{"compound": "Ru(0001), with a full layer of H in fcc hollows versus amorphous Si3N4 with 4.3 NH2 and 4.3 NH per nm²", "system": "initial uptake of MoF6 with no inhibitor, 10 Pa precursor partial pressure", "method": "transition-state theory on rev-vdW-DF2//r²SCAN+rVV10 (no better than guessing on published processes)", "remark": "this method missed its lab check on sticking probabilities; first steps on ideal surfaces, not a film's selectivity; one patch of a glass that a learned potential made; the limits are for a further step that takes 1 s or no time; the slab has a lower form; this approach missed its lab check on selectivity; uptake on H-covered Ru may be too low", "lower limit of log10 of the uptake rate on H-covered Ru over that on Si3N4 (250 °C)": -24.8, "lower limit of log10 of the uptake rate on H-covered Ru over that on Si3N4 (400 °C)": -21.3, "lower limit of log10 of the uptake rate on H-covered Ru over that on Si3N4 (550 °C)": -19.0, "upper limit of log10 of the uptake rate on H-covered Ru over that on Si3N4 (250 °C)": -12.4, "upper limit of log10 of the uptake rate on H-covered Ru over that on Si3N4 (400 °C)": -8.8, "upper limit of log10 of the uptake rate on H-covered Ru over that on Si3N4 (550 °C)": -6.5}